formula  theory  remark  result
hydrogen interstitial defect in a-In-Hf-O, In/Hf = 5/1  DFT-HSE06  a learned potential made the glass; the activation energy is too high, to judge by measurements on In-Ga-Zn oxides  standard deviation over samples of the long-range migration barrier from the deepest site (charge +1) 0.15 eV
an O vacancy in amorphous In-Zn oxide (In:Zn = 1:3)  DFT-r2SCAN  a learned potential made the glass; not checked against measurements  standard deviation over samples of the long-range migration barrier from the deepest site (charge +2) 0.19 eV